{"formula": "GaAl2B2N5", "sg": "R3m, #160", "case": "R3m chemical order, 0% hetero-pairs", "xc": "HSEsol", "remark": "doubtful: it includes the strain energy of another functional's geometry", "energy relative to the R3m order with 25% unlike pairs [meV/atom]": -9.495}
{"formula": "CuPt-ordered Ga2PAs", "sg": "R3m, #160", "case": "R3m chemical order, 50% hetero-pairs", "xc": "HSE06", "remark": "doubtful: it includes the strain energy of another functional's geometry", "energy relative to the R3m order with 25% unlike pairs [meV/atom]": -0.117}
{"formula": "Cd2SSe", "sg": "R3m, #160", "case": "R3m chemical order, 12% hetero-pairs", "xc": "r2SCAN+rVV10", "remark": "doubtful: it includes the strain energy of another functional's geometry", "energy relative to the R3m order with 25% unlike pairs [meV/atom]": -0.166}
{"formula": "indium aluminum phosphide In5Al3P8", "sg": "R3m, #160", "case": "R3m chemical order, 38% hetero-pairs", "xc": "PBEsol", "energy relative to the R3m order with 25% unlike pairs [meV/atom]": -1.332}